Simulation summary

We ran DFT-PBEsol on CaMgPN3 (space group Cm) (1 + 1 superlattice) and found that its strong-absorption onset (α = 10 μm⁻¹) is 4.043 eV, its reflectance (589 nm) is 15.41 %, its n(589 nm) is 2.293, its imaginary refractive index (589 nm) is 0.000, its n(193 nm) is 2.543 and its imaginary refractive index (193 nm) is 1.137.
In experiments on BiVO4 (phase not stated), the refractive index is 2.45 (single crystal, at 670 nm, mean refractive index). We ran DFT-r2SCAN on tetragonal scheelite bismuth vanadate and found that its strong-absorption onset (α = 10 μm⁻¹) is 2.522 eV, its reflectance (589 nm) is 24.28 %, its n(589 nm) is 2.943, its n(193 nm) is 2.591 and its imaginary refractive index (193 nm) is 1.794.
We ran r2SCAN+D3(BJ) on SnGeSe4 (space group P2221) (2 + 2 superlattice) and found that its strong-absorption onset (α = 10 μm⁻¹) is 2.357 eV, its reflectance (589 nm) is 28.55 %, its n(589 nm) is 3.291, its imaginary refractive index (589 nm) is 0.094, its n(193 nm) is 1.866 and its imaginary refractive index (193 nm) is 1.762.
When SnMg<sub>2</sub>GeO<sub>6</sub> (space group Amm2) ((2,2) superlattice) is calculated with evGW0@r2SCAN (remark: doubtful: the result may have an error that comes from the set-up or the analysis), the strong-absorption onset (α = 10 μm⁻¹) is 5.864 eV.
When NaNbO3 (space group P4mm) is calculated with DD-RSH-CAM, the strong-absorption onset (α = 10 μm⁻¹) is 5.135 eV, the reflectance (589 nm) is 11.76 %, the n(589 nm) is 2.043, the imaginary refractive index (589 nm) is 0.000, the n(193 nm) is 3.030 and the imaginary refractive index (193 nm) is 0.700.
We ran BEEF-vdW on Ga<sub>2</sub>Se<sub>2</sub>Te (space group I4<sub>1</sub>md) and found that its strong-absorption onset (α = 10 μm⁻¹) is 2.481 eV, its reflectance (589 nm) is 28.18 %, its n(589 nm) is 3.254, its imaginary refractive index (589 nm) is 0.163, its n(193 nm) is 1.734 and its imaginary refractive index (193 nm) is 1.941.
We ran DFT-r2SCAN on PbS2 (space group Pnnm) and found that its strong-absorption onset (α = 10 μm⁻¹) is 1.411 eV, its reflectance (589 nm) is 26.76 %, its n(589 nm) is 3.018, its imaginary refractive index (589 nm) is 0.582, its n(193 nm) is 1.619 and its imaginary refractive index (193 nm) is 1.542.
We ran DFT-r2SCAN on AuRbC<sub>2</sub> (space group P4/mmm) and found that its strong-absorption onset (α = 10 μm⁻¹) is 2.475 eV, its n(193 nm) is 1.377 and its imaginary refractive index (193 nm) is 0.497.
When ZnMg<sub>3</sub>Se<sub>4</sub> (space group P-43m) is calculated with PBEsol+D3, the strong-absorption onset (α = 10 μm⁻¹) is 3.301 eV, the reflectance (589 nm) is 20.32 %, the n(589 nm) is 2.642, the imaginary refractive index (589 nm) is 0.002, the n(193 nm) is 2.206 and the imaginary refractive index (193 nm) is 1.670.
When Sc<sub>2</sub>LiNaS<sub>4</sub> (space group P3m1) ((1,1) superlattice) is calculated with revM11, the strong-absorption onset (α = 10 μm⁻¹) is 8.769 eV, the reflectance (589 nm) is 9.994 %, the n(589 nm) is 1.925, the imaginary refractive index (589 nm) is 0.000, the n(193 nm) is 2.179 and the imaginary refractive index (193 nm) is 0.000.
When KRbO<sub>2</sub> (space group C2/m) ((2,2) superlattice) is calculated with DFT-PBEsol, the strong-absorption onset (α = 10 μm⁻¹) is 3.270 eV, the reflectance (589 nm) is 8.200 %, the n(589 nm) is 1.802, the imaginary refractive index (589 nm) is 0.000, the n(193 nm) is 1.863 and the imaginary refractive index (193 nm) is 0.405.
In experiments on KTa0.5Nb0.5O3 (alloy), the refractive index is 2.275 (film, at 488 nm). We ran DFT-HSE06 on K2TaNbO6 (space group R3m) (2 + 2 superlattice) and found that its strong-absorption onset (α = 10 μm⁻¹) is 4.603 eV, its reflectance (589 nm) is 12.88 %, its n(589 nm) is 2.119, its imaginary refractive index (589 nm) is 0.000, its n(193 nm) is 2.314 and its imaginary refractive index (193 nm) is 1.221.
We ran DFT-PBEsol on SnSiO<sub>4</sub> (space group Cmmm) and found that its strong-absorption onset (α = 10 μm⁻¹) is 4.346 eV, its reflectance (589 nm) is 12.36 %, its n(589 nm) is 2.084, its imaginary refractive index (589 nm) is 0.000, its n(193 nm) is 2.361 and its imaginary refractive index (193 nm) is 0.562.
We ran DFT-HSE06 on NbTaY<sub>2</sub>O<sub>8</sub> (space group P2/c) ((2,2) superlattice) and found that its strong-absorption onset (α = 10 μm⁻¹) is 5.737 eV, its reflectance (589 nm) is 12.47 %, its n(589 nm) is 2.092, its imaginary refractive index (589 nm) is 0.000, its n(193 nm) is 2.897 and its imaginary refractive index (193 nm) is 0.587.
We ran HSE03 on ZnCdC2N4 (space group R-3m) (2 + 2 superlattice) and found that its strong-absorption onset (α = 10 μm⁻¹) is 4.991 eV, its reflectance (589 nm) is 12.91 %, its n(589 nm) is 2.121, its imaginary refractive index (589 nm) is 0.000, its n(193 nm) is 2.151 and its imaginary refractive index (193 nm) is 1.199.
When Ba2CPNIBr (space group Cm) (1 + 1 superlattice) is calculated with DFT-r2SCAN, the strong-absorption onset (α = 10 μm⁻¹) is 3.277 eV, the reflectance (589 nm) is 13.42 %, the n(589 nm) is 2.156, the imaginary refractive index (589 nm) is 0.000, the n(193 nm) is 1.994 and the imaginary refractive index (193 nm) is 0.957.
We ran DFT-PBEsol on delafossite copper scandium oxide (space group R-3m) and found that its strong-absorption onset (α = 10 μm⁻¹) is 2.392 eV, its reflectance (589 nm) is 25.01 %, its n(589 nm) is 3.000, its imaginary refractive index (589 nm) is 0.033, its n(193 nm) is 2.269 and its imaginary refractive index (193 nm) is 0.984.
When B<sub>2</sub>AsP (space group P-4m2) ((2,2) superlattice) is calculated with DD-PBE0, the strong-absorption onset (α = 10 μm⁻¹) is 3.962 eV, the reflectance (589 nm) is 25.98 %, the n(589 nm) is 3.079, the imaginary refractive index (589 nm) is 0.002, the n(193 nm) is 5.054 and the imaginary refractive index (193 nm) is 3.495.
In the lab, SnSe2 (P-3m1) shows a refractive index of 2.88 (at 589 nm, least principal value). When tin diselenide (space group I-42d) is calculated with DFT-PBEsol, the strong-absorption onset (α = 10 μm⁻¹) is 1.711 eV, the reflectance (589 nm) is 36.78 %, the n(589 nm) is 3.283, the imaginary refractive index (589 nm) is 1.558, the n(193 nm) is 1.448 and the imaginary refractive index (193 nm) is 2.031.
When Mg2C3 (space group C2/m) is calculated with LAK, the strong-absorption onset (α = 10 μm⁻¹) is 3.198 eV, the reflectance (589 nm) is 23.69 %, the n(589 nm) is 2.897, the imaginary refractive index (589 nm) is 0.000, the n(193 nm) is 1.343 and the imaginary refractive index (193 nm) is 1.219.
We ran DFT-HSE06 on GaInPSb (space group P222<sub>1</sub>) and found that its strong-absorption onset (α = 10 μm⁻¹) is 1.785 eV, its reflectance (589 nm) is 36.67 %, its n(589 nm) is 3.886, its imaginary refractive index (589 nm) is 0.819, its n(193 nm) is 1.237 and its imaginary refractive index (193 nm) is 2.588.
We ran DD-RSH-CAM on SnGeO<sub>4</sub> (space group Cmmm) and found that its strong-absorption onset (α = 10 μm⁻¹) is 6.147 eV, its reflectance (589 nm) is 8.730 %, its n(589 nm) is 1.839, its imaginary refractive index (589 nm) is 0.000, its n(193 nm) is 2.088 and its imaginary refractive index (193 nm) is 0.183.
We ran DFT-r2SCAN on ZnMnSr<sub>2</sub>O<sub>2</sub>SeS (space group P3m1) ((1,1) superlattice) and found that its strong-absorption onset (α = 10 μm⁻¹) is 3.907 eV, its reflectance (589 nm) is 15.66 %, its n(589 nm) is 2.309, its imaginary refractive index (589 nm) is 0.043, its n(193 nm) is 2.343 and its imaginary refractive index (193 nm) is 1.288.
We ran DFT-PBEsol on AlIrBe<sub>4</sub> (space group F-43m) and found that its strong-absorption onset (α = 10 μm⁻¹) is 1.464 eV, its reflectance (589 nm) is 45.92 %, its n(589 nm) is 4.810, its imaginary refractive index (589 nm) is 1.349, its n(193 nm) is 2.635 and its imaginary refractive index (193 nm) is 2.803.